formula, space group, functional, remark, result
Sr2Pd3Ag, #166, r2SCAN, -, a-axis plasma energy 3.8 eV; Drude plasma energy ħω_p in the c direction 4.2 eV
Tl2HgSnTe4, #121, r²SCAN+rVV10 and r²SCAN, signs depend on the cell's orientation, "piezoelectric polarisation per unit strain, e14 0.15 C/m²; piezoelectric polarisation per unit strain, e36 0.16 C/m²"